DFT results

near-interface As vacancy at Al2O3 on cation-terminated In0.5Ga0.5As(001), in In0.5Ga0.5As, 1.9 Å from Al2O3/In0.5Ga0.5As interface 2, lower cation-terminated In0.5Ga0.5As(001) face, site coordinated by 2 Ga and 2 In; HISS (remark: one site in one model; shallow levels aren't counted; includes a wider rearrangement of the stack; the defect moves or rebonds away from this site); stable charge with the Fermi level at the VBM of In0.5Ga0.5As: 3 e; stable charge with the Fermi level at the CBM of In0.5Ga0.5As: 1 e